{"compound": "formation of SiH3(OH) and GeF3(OH) from HF and GeF2(OH)(OSiH3) in aqueous solution", "system": "undissociated molecules at 1 mol/L in pure water, no explicit solvent", "method": "PBE0-D3(BJ)/SMD//B3LYP-D4", "remark": "checked against only a few measurements; the continuum hydrates HF too weakly", "Gibbs energy of reaction at 25 °C [kJ/mol]": -10.2}
{"compound": "formation of GeH3(OH) and Ge(OH)3(GeH3) from H2O and Ge(OH)2(GeH3)(OGeH3) in aqueous solution", "system": "undissociated molecules at 1 mol/L in pure water, no explicit solvent", "method": "r2SCAN-D4/SMD//B3LYP-D4", "remark": "checked against only a few measurements", "Gibbs energy of reaction at 25 °C [kJ/mol]": -5.1}
{"compound": "formation of H2S and Cd(OH)2(H2O)2 from H2O and Cd(OH)(SH)(H2O)2 in aqueous solution", "system": "undissociated molecules at 1 mol/L in pure water, no explicit solvent", "method": "LC-ωPBE-D3(BJ)/SMD//B3LYP-D4", "remark": "checked against only a few measurements", "Gibbs energy of reaction at 25 °C [kJ/mol]": 67.4}
{"compound": "the aqueous reaction HCl + Ga(OH)2(OGaCl2(H2O))(H2O) → GaCl3(H2O) + Ga(OH)3(H2O)", "system": "undissociated molecules at 1 mol/L in pure water, no explicit solvent", "method": "PBE0-D3(BJ)/SMD//B3LYP-D4", "remark": "checked against only a few measurements", "Gibbs energy of reaction at 25 °C [kJ/mol]": -17.5}